Calculations on a C atom (bonded to H and 2 C; one of 5 alike) of intact adsorbed aniline on clean MgO(100) surface (coverage 0.71 × 10¹⁴ cm⁻²) with PBEsol ΔSCF on r2SCAN+rVV10 geometries yield a C 1s core-electron binding energy (CEBE) from the adsorbate-free substrate's vacuum level on a scale anchored to one measured line of 289.65 eV.